compound & symmetry & functional & energy of mixing from Ti3Pt4Bi4 and Ti3Ni4Bi4 in the I-42m structure [meV/atom] \\
\hline
Ti$_{3}$Ni$_{3}$PtBi$_{4}$ & Cm & HSE06 hybrid DFT & 9.139 \\